Computed values

compound; case; method; remark; EB(Ga 2p3/2) (adsorbate-free surface E_vac = 0, calibrated to one experimental line) [eV]
bare (10-10) face of GaN; "surface Ga atom (bonded to 3 N, and to C of the adsorbate; 0.1 Å above the adsorbate-free surface's top heavy atom) beside intact adsorbed AlEt3, coverage 1.01 per nm²"; PBEsol ΔSCF on r2SCAN+rVV10 geometries; "its lab check passed, but had no case like this; its calibration, in a metal, may not carry over; at best metastable, as a reacted form is lower"; 1121.63
hydroxylated β-Ga2O3(010), with 5.8 terminal OH and 5.8 bridging OH per nm²; "Ga atom (in CH4GaO; bonded to O and C, and to 2 O of the surface) of the adsorbed product of the step O-GaMe2* + H2O → O-GaMe(OH)* + CH4 (earlier: GaMe3 binds at O-H and loses Me as CH4), coverage 0.73 per nm²"; HSE06 ΔSCF on r2SCAN+rVV10 geometries; "its lab check passed, but had no case like this; its calibration, in a metal, may not carry over; the product may have lower forms"; 1123.08